DFT results

With r²SCAN, we obtain for an O vacancy with added 2 H near the interface of HfO2 on Si(001) (0.3 Å into the amorphous HfO2 from interface 1, the upper (001) face of Si against HfO2) (remark: one site in one model; the defect moves or rebonds away from this site; a nearby site is lower; not checked against measurements) a binding energy (positive if bound) relative to 2 separate atoms of interstitial H 6.9 Å into the amorphous HfO2 (Fermi level at mid-gap of Si) of 0.47 eV and a binding energy (positive if bound) relative to 2 separate atoms of interstitial H 6.9 Å into the amorphous HfO2 (Fermi level at the CBM of Si) of 1.23 eV.